Calculated properties

In4CuMgS8 in F-43m, No. 216 was studied in DFT-LDA, where its ΔEf equals -0.75 eV atom⁻¹.